Computed values

Ba-doped rutile TiO₂ with 1 Ba replacing Ti and 1 O vacancy per 8 formula units, most stable configuration found, cell and ions fully relaxed, Cm symmetry by PBEsol (remark: not checked against measurements; the rutile cell is partly reconstructed) => lowest zone-center optical phonon (23-atom cell, no LO-TO splitting) 53 cm-1, highest zone-center optical phonon (23-atom cell, no LO-TO splitting) 860 cm-1
rutile-phase TiO₂ containing 1 Al and 1 Sb in place of Ti atoms per 8 formula units, most stable configuration found, cell and ions fully relaxed, Cm symmetry by PBEsol (remark: not checked against measurements) => lowest zone-center optical phonon (24-atom cell, no LO-TO splitting) 33 cm-1, highest zone-center optical phonon (24-atom cell, no LO-TO splitting) 801 cm-1
anatase TiO₂ co-doped with 1 Sc on Ti and 1 Cl on O sites per 8 formula units, stress-free P1 structure, lowest-energy arrangement identified by PBEsol (remark: not checked against measurements; functionals give different space groups) => lowest zone-center optical phonon (24-atom cell, no LO-TO splitting) 55 cm-1, highest zone-center optical phonon (24-atom cell, no LO-TO splitting) 814 cm-1
Ruddlesden-Popper-type Ca₄Ti₃O₁₀, unstressed P21/c structure by PBEsol (remark: not checked against measurements; the Ruddlesden-Popper cell can't hold tilts that may lower it) => lowest zone-center optical phonon (34-atom cell, no LO-TO splitting) 61 cm-1, highest zone-center optical phonon (34-atom cell, no LO-TO splitting) 792 cm-1
rutile-phase TiO₂ containing 1 La and 1 Sb in place of Ti atoms per 8 formula units, stress-free C2 structure, lowest-energy arrangement identified by PBEsol (remark: not checked against measurements; the rutile cell is partly reconstructed; functionals give different forms of the rutile cell) => lowest zone-center optical phonon (24-atom cell, no LO-TO splitting) 62 cm-1, highest zone-center optical phonon (24-atom cell, no LO-TO splitting) 813 cm-1
TiO₂/SnO₂ superlattice (anatase structure, (001) orientation), period: 1 + 1 cation planes, stress: zero, space group: I-4m2 by PBEsol (remark: not checked against measurements) => lowest zone-center optical phonon (12-atom cell, no LO-TO splitting) 73 cm-1, highest zone-center optical phonon (12-atom cell, no LO-TO splitting) 786 cm-1
rutile-phase TiO₂ containing 4 In and 4 Sb in place of Ti atoms per 8 formula units, lowest-energy arrangement identified, zero stress, space group P-421m by PBEsol (remark: not checked against measurements) => lowest zone-center optical phonon (24-atom cell, no LO-TO splitting) 72 cm-1, highest zone-center optical phonon (24-atom cell, no LO-TO splitting) 735 cm-1
rutile TiO2 with 2 Al for Ti and 1 O vacancy in 8 formula units, lowest arrangement found, (101) film strained 50% of the way to the lattice of MoO2, space group P1 by PBEsol (remark: not checked against measurements) => lowest zone-center optical phonon (23-atom cell, no LO-TO splitting) 86 cm-1, highest zone-center optical phonon (23-atom cell, no LO-TO splitting) 838 cm-1
rutile cell of 8 TiO₂ formula units with substitution of 1 Mg for Ti and 2 F for O, lowest-energy arrangement identified, zero stress, space group C2/m by PBEsol (remark: not checked against measurements) => lowest zone-center optical phonon (24-atom cell, no LO-TO splitting) 24 cm-1, highest zone-center optical phonon (24-atom cell, no LO-TO splitting) 796 cm-1
perovskite BaSnO3, stress-free, space group I4/mcm by PBEsol (remark: not checked against measurements; its symmetry isn't settled) => lowest zone-center optical phonon (20-atom cell, no LO-TO splitting) 20 cm-1, highest zone-center optical phonon (20-atom cell, no LO-TO splitting) 734 cm-1
rutile TiO2 with 1 In for Ti and 1 interstitial H in 8 formula units, lowest arrangement found, stress-free, space group P1 by PBEsol (remark: not checked against measurements) => lowest zone-center optical phonon (25-atom cell, no LO-TO splitting) 67 cm-1, highest zone-center optical phonon (25-atom cell, no LO-TO splitting) 3252 cm-1
rutile-based superlattice of TiO₂ and SnO₂ layered parallel to the (001) plane, period: 2 + 1 cation planes, stress: zero, space group: P21/c by PBEsol (remark: not checked against measurements; the rutile cell can't hold a distortion that may lower it) => lowest zone-center optical phonon (36-atom cell, no LO-TO splitting) 62 cm-1, highest zone-center optical phonon (36-atom cell, no LO-TO splitting) 772 cm-1